Compound  Symmetry  measured  Method  Remark  E_f [eV/atom]
Cu₇Co₂  P-31m  -  PBEsol  -  0.08
HgAuSc  P4/mmm  -  LDA  -  -0.68
ScSeO  P-1  -  r2SCAN  -  -2.49
Pd₂LaBaAs₂  P-3m1  -  HSE06  doubtful: it includes the strain energy of another functional's geometry  -1.34
C₂H₄O₂SSe  Pc  -  PBEsol  doubtful: it includes the strain energy of another functional's geometry  -0.29
NiRuMo₂Si₂  Ima2  -  r2SCAN  -  -0.11
Al₆NiIrTi₄  Imm2  -  MACE-MPA-0 (machine-learned potential)  -  -0.52
In5Al3As5Sb3  R3m  -  PET-OMAD-S (machine-learned potential)  -  -0.16
PtRuLaSi₂  P4/nmm  -  BLYP  doubtful: it includes the strain energy of another functional's geometry  -0.87
PbGeBr4  C2/m  -  SCAN+rVV10  -  -0.93
AlCoIrMn  P4₂22  -  PBEsol  -  -0.41
L12 Al₃Ti  -  Al3Ti (DO22, I4/mmm): formation enthalpy = -146.4 kJ/mol (298 K)  MACE-MPA-0 (machine-learned potential)  -  -0.39
Ca2Cu3As  R-3m  -  r2SCAN  -  -0.30
Ta5Sn3  I4/mcm  -  SG4  doubtful: it includes the strain energy of another functional's geometry  -0.08
ordered Hf₀.₅Zr₀.₅NbO₄  Cm  -  SevenNet-0 (machine-learned potential)  -  -2.94
AlIr₂B  Cmcm  -  PET-OMat-S (machine-learned potential)  -  -0.54
Pd₃PtFe₂Re₄  P4mm  -  vdW-DF-cx  doubtful: it includes the strain energy of another functional's geometry  0.28
SnCr₃  Pm-3n  -  PBEsol  -  0.22
CoPdTi2  Pm  -  rMS-RPBEl  doubtful: it includes the strain energy of another functional's geometry  -0.42
ZnCu₂SiSe₂Te₂  C2  -  PBEsol  -  -0.25
CuGeBiSe  R3m  -  revTPSS  doubtful: it includes the strain energy of another functional's geometry  0.05
Ca₆SSe₃Te₂  C2/m  -  r2SCAN  -  -2.17
W₃CP  Cmcm  -  PBEsol  -  -0.09
CuZnAs  P63mc  -  SevenNet-0 (machine-learned potential)  -  -0.02